Calculated properties

- PbSi2C2Sn (Imm2): r2SCAN density of states within about 0.2 eV of the Fermi energy 0.171 states/eV per atom
- Cr6AlSi (Pm-3): r2SCAN density of states within about 0.2 eV of the Fermi energy 0.711 states/eV per atom
- PdNb2S6, isolated sheet, -2% biaxial strain in its plane: PBEsol density of states within about 0.2 eV of the Fermi energy 0.166 states/eV per atom, E_strained − E_unstrained 10.28 meV/atom, average in-plane stress σ2D (+ tensile, − compressive) -2.402 N/m
- 3R-TaS2: PBE+D3(BJ) density of states within about 0.2 eV of the Fermi energy 0.729 states/eV per atom, ⟨vF⟩ 2.784 10⁵ m/s
- WRe (Cmmm), at 16 GPa: LDA density of states within about 0.2 eV of the Fermi energy 0.772 states/eV per atom, ΔH relative to the CsCl structure type 27.75 meV/atom
- Mo2N (I41/amd), +2.4% biaxial strain in the (001) plane: PBEsol density of states within about 0.2 eV of the Fermi energy 0.672 states/eV per atom, E_strained − E_unstrained 21.29 meV/atom, average in-plane stress (tensile positive) 11.61 GPa
- Hf3TiCN3 (P4mm): WC density of states within about 0.2 eV of the Fermi energy 0.319 states/eV per atom
- SnSi4CGe4 (R3m): PBE density of states within about 0.2 eV of the Fermi energy 0.120 states/eV per atom
- In5Sn (R32): PBE density of states within about 0.2 eV of the Fermi energy 0.459 states/eV per atom
- LiAuSn (P63/mmc): PBE density of states within about 0.2 eV of the Fermi energy 0.279 states/eV per atom
- PdPb2 (I4/mcm): optB86b-vdW density of states within about 0.2 eV of the Fermi energy 0.504 states/eV per atom
- B2 ErZn (Pm-3m): PBE density of states within about 0.2 eV of the Fermi energy 7.968 states/eV per atom, ⟨vF⟩ 0.468 10⁵ m/s, spin polarization P close to the Fermi level -92.27 %, highest spin moment of any atom 2.404 μB
- In (I41/amd): rev-vdW-DF2 density of states within about 0.2 eV of the Fermi energy 0.569 states/eV per atom
- TiB (Pnma), +6.75% shear strain between [001] and [010]: PBEsol density of states within about 0.2 eV of the Fermi energy 0.522 states/eV per atom, E_strained − E_unstrained 30.26 meV/atom, shear component of the stress tensor 13.72 GPa
- Ni2AgIn3 (Cmmm): PBEsol density of states within about 0.2 eV of the Fermi energy 0.508 states/eV per atom
- ZrCd2 (I4/mmm), -3% biaxial strain in the (001) plane: PBEsol density of states within about 0.2 eV of the Fermi energy 0.652 states/eV per atom, ⟨vF⟩ 5.682 10⁵ m/s, average in-plane stress (tensile positive) -2.917 GPa
- δ-HfN, +3.6% biaxial strain in the (111) plane: PBE density of states within about 0.2 eV of the Fermi energy 0.315 states/eV per atom, ⟨vF⟩ 10.38 10⁵ m/s, average in-plane stress (tensile positive) 15.18 GPa
- Ba2NbPbO6 (P4/mmm): vdW-DF-C09 density of states within about 0.2 eV of the Fermi energy 0.084 states/eV per atom
- BaCaPd4As4 (I4/mmm): vdW-DF-C09 density of states within about 0.2 eV of the Fermi energy 0.352 states/eV per atom
- Li2F (P-3m1): LDA density of states within about 0.2 eV of the Fermi energy 0.140 states/eV per atom
- CoMo (Pm-3m): r2SCAN+rVV10 (remark: not the ground state) density of states within about 0.2 eV of the Fermi energy 0.761 states/eV per atom, spin polarization P close to the Fermi level 16.88 %, highest spin moment of any atom 1.814 μB
- WSiC2 (P63mc), -4.5% uniaxial strain along [0001], other dimensions held: PBE density of states within about 0.2 eV of the Fermi energy 0.466 states/eV per atom, E_strained − E_unstrained 35.86 meV/atom, σ (uniaxial, tension positive) -22.26 GPa
- Mo3Pd (Pm-3m): SCAN density of states within about 0.2 eV of the Fermi energy 0.754 states/eV per atom
- LiPt2Sn (P63/mmc): LDA (remark: doubtful) density of states within about 0.2 eV of the Fermi energy 0.393 states/eV per atom